DFT results

r2SCAN meta-GGA run on InHg6Na [Cmmm, no. 65] finished: 400–700 nm absorption cross section per volume of a sphere in water in the small-particle limit = 13 μm²/μm³, 700–1350 nm absorption cross section per volume of a sphere in water in the small-particle limit = 5.2 μm²/μm³
r2SCAN meta-GGA run on La2Cu2Si [Cmmm] finished: 400–700 nm absorption cross section per volume of a sphere in water in the small-particle limit = 17 μm²/μm³, 700–1350 nm absorption cross section per volume of a sphere in water in the small-particle limit = 5.6 μm²/μm³
r2SCAN+rVV10 run on CuSrTe2Se4 [I-42m, no. 121] finished: 400–700 nm absorption cross section per volume of a sphere in water in the small-particle limit = 22 μm²/μm³, 700–1350 nm absorption cross section per volume of a sphere in water in the small-particle limit = 7.6 μm²/μm³
r2SCAN meta-GGA run on Ni4Zr3Si2 [P-62m, no. 189] finished: 400–700 nm absorption cross section per volume of a sphere in water in the small-particle limit = 13 μm²/μm³, 700–1350 nm absorption cross section per volume of a sphere in water in the small-particle limit = 4.3 μm²/μm³
r2SCAN meta-GGA run on ScRhGa5 [P4/mmm] finished: 400–700 nm absorption cross section per volume of a sphere in water in the small-particle limit = 13 μm²/μm³, 700–1350 nm absorption cross section per volume of a sphere in water in the small-particle limit = 5.3 μm²/μm³
r2SCAN meta-GGA run on ordered SrGa1.5Al0.5 [Fmmm, no. 69] finished: 400–700 nm absorption cross section per volume of a sphere in water in the small-particle limit = 16 μm²/μm³, 700–1350 nm absorption cross section per volume of a sphere in water in the small-particle limit = 5.2 μm²/μm³
r2SCAN meta-GGA run on Sn2PdCa [Cmcm, no. 63] finished: 400–700 nm absorption cross section per volume of a sphere in water in the small-particle limit = 16 μm²/μm³, 700–1350 nm absorption cross section per volume of a sphere in water in the small-particle limit = 7.6 μm²/μm³
r2SCAN meta-GGA run on Rh5Y2Sb2 [P4/mmm, no. 123] finished: 400–700 nm absorption cross section per volume of a sphere in water in the small-particle limit = 18 μm²/μm³, 700–1350 nm absorption cross section per volume of a sphere in water in the small-particle limit = 4.3 μm²/μm³
r2SCAN meta-GGA run on Al8Ir4V3 [Pm-3m, no. 221] finished: 400–700 nm absorption cross section per volume of a sphere in water in the small-particle limit = 21 μm²/μm³, 700–1350 nm absorption cross section per volume of a sphere in water in the small-particle limit = 6.8 μm²/μm³
r2SCAN+rVV10 run on ZnCoLa2Sb [P4/mmm, no. 123] finished: 400–700 nm absorption cross section per volume of a sphere in water in the small-particle limit = 12 μm²/μm³, 700–1350 nm absorption cross section per volume of a sphere in water in the small-particle limit = 5.3 μm²/μm³
r2SCAN meta-GGA run on Rh2YSi2 [I4/mmm, no. 139] finished: 400–700 nm absorption cross section per volume of a sphere in water in the small-particle limit = 22 μm²/μm³, 700–1350 nm absorption cross section per volume of a sphere in water in the small-particle limit = 4.9 μm²/μm³
r2SCAN meta-GGA run on Al9Ni3Si [P63/mmc, no. 194] finished: 400–700 nm absorption cross section per volume of a sphere in water in the small-particle limit = 9.4 μm²/μm³, 700–1350 nm absorption cross section per volume of a sphere in water in the small-particle limit = 2.5 μm²/μm³
r2SCAN meta-GGA run on AlAuCuTi [F-43m, no. 216] finished: 400–700 nm absorption cross section per volume of a sphere in water in the small-particle limit = 13 μm²/μm³, 700–1350 nm absorption cross section per volume of a sphere in water in the small-particle limit = 6.7 μm²/μm³
r2SCAN meta-GGA run on ordered YMg0.2Zn0.8 [P4/mmm, no. 123] finished: 400–700 nm absorption cross section per volume of a sphere in water in the small-particle limit = 18 μm²/μm³, 700–1350 nm absorption cross section per volume of a sphere in water in the small-particle limit = 6.3 μm²/μm³
r2SCAN meta-GGA run on RhZrHf [P4/mmm, no. 123] finished: 400–700 nm absorption cross section per volume of a sphere in water in the small-particle limit = 13 μm²/μm³, 700–1350 nm absorption cross section per volume of a sphere in water in the small-particle limit = 5.2 μm²/μm³
r2SCAN+U run on GdNi2O4 [Fd-3m] finished: 400–700 nm absorption cross section per volume of a sphere in water in the small-particle limit = 15 μm²/μm³, 700–1350 nm absorption cross section per volume of a sphere in water in the small-particle limit = 11 μm²/μm³